Computed values

Q: What does DFT (r2SCAN) give for the (113) facet of Mg5Pt11Ge2 in P4/mmm, #123?
A: The surface energy σ is 1.57 J/m².